Computed values

Calculations on an O atom (bonded to 1 Ga and 2 Zn; 3.35 Å from the defect) at an O vacancy (charge 0; the missing O was bonded to 1 In, 1 Ga and 1 Zn; nearest metals Ga at 1.7 Å, Zn at 1.8 Å, In at 2.4 Å, Zn at 3.2 Å and In at 3.4 Å) in amorphous InGaZnO$_{4}$ (a-InGaZnO$_{4}$) with HSE06 on r2SCAN geometries (remark: such values missed their lab check; a learned potential made the glass) yield an electric quadrupole coupling constant C_Q of the O-17 nucleus of 6.13 MHz.